Simulation summary

NaSr2Ta3O9 (P-3m1, trigonal); LDA; DOS within ~0.4 eV of E_F 0.187 states/eV per atom
MgYPd5AsP (P4mm, tetragonal); LAK; ΔE_f -0.7 eV/atom
ScTa3Nb5 (Imm2, orthorhombic); r2SCAN; DOS within ~0.4 eV of E_F 1.313 states/eV per atom; mixing energy relative to ScNb8 and ScTa8 in the I4/mmm structure 2.990 meV atom⁻¹
Sc4CSe2S (I-4m2); BEEF-vdW; volume 18 A^3/atom